formula & space group & case & functional & remark & E_form [eV] \\
\hline
SnSi2 & P2/m & neutral H interstitial defect (H_i), 24-atom supercell, Si-rich conditions & hybrid DFT (HSE06) & doubtful: it includes the strain energy of another functional's geometry & 1.5 \\
Tl2ZrS3 & P2_1/m & neutral Zr vacancy defect (Vac_Zr), pure-element reservoirs, 24-atom supercell & hybrid DFT (HSE06) & doubtful: it includes the strain energy of another functional's geometry & 7.9 \\
Au2CuSn4 & C2/m & neutral Sn self-interstitial (Sn_i), pure-element reservoirs, 28-atom supercell & DFT (r2SCAN) & - & 1.9 \\
Ba2PdAg3Sb4 & P-4m2 & neutral Ba vacancy defect (Vac_Ba), pure-element reservoirs, 30-atom supercell & r2SCAN+SOC & doubtful: it includes the strain energy of another functional's geometry & 4.1 \\
MnGaGe & I4/mmm & neutral Ge vacancy defect (Vac_Ge), pure-element reservoirs, 30-atom supercell & MACE-MPA-0 (machine-learned potential) & - & 1.6 \\
InAl3N4 & Pm & neutral N vacancy defect (Vac_N) (site 6 of 8), pure-element reservoirs, 32-atom supercell & SevenNet-0 (machine-learned potential) & - & 4.4 \\
TiMo3STe7 & Pm & neutral Te vacancy (site 7 of 7), 24-atom cell, from the pure elements & PET-OMat-S (machine-learned potential) & doubtful: it includes the strain energy of another functional's geometry & 2.8 \\
Ga5NPAs3 & Cm & neutral H interstitial defect (H_i), pure-element reservoirs, 30-atom supercell & PET-OMat-S (machine-learned potential) & - & -0.6 \\
CoNi3Cu4 & Cmm2 & neutral Ni-on-Cu antisite defect (Ni_Cu) (site 3 of 3), pure-element reservoirs, 32-atom supercell & DFT-PBEsol & - & -0.1 \\
WPt6Ni & P4/mmm & neutral B interstitial, 32-atom cell, from the pure elements & DFT (r2SCAN) & - & 0.1 \\
Ba2PdAu6Si & R-3m & neutral Ba interstitial, 30-atom cell, from the pure elements & hybrid DFT (HSE06) & doubtful: it includes the strain energy of another functional's geometry & 0.6 \\
Pt3Te8 & R-3 & neutral Pt vacancy defect (Vac_Pt), 33-atom supercell, Te-rich conditions & hybrid DFT (HSE06) & doubtful: it includes the strain energy of another functional's geometry & 0.3 \\
Zr4V2C3N3 & P3m1 & neutral N vacancy defect (Va_N) (next to 6 V), pure-element reservoirs, 36-atom supercell & LAK & doubtful: it includes the strain energy of another functional's geometry & 1.4 \\
MgIn2HfO6 & R3 & neutral H interstitial defect (H_i), pure-element reservoirs, 40-atom supercell & LAK & doubtful: it includes the strain energy of another functional's geometry & 2.0 \\
Ag5Cu2 & C2/m & neutral Cu vacancy defect (Vac_Cu), 35-atom supercell, Cu-rich conditions & GAM & doubtful: it includes the strain energy of another functional's geometry & 0.5 \\
NbCoTe2 & P3m1 & neutral Te vacancy defect (Vac_Te) (4-fold site), pure-element reservoirs, 36-atom supercell & rVV10 & - & 2.4 \\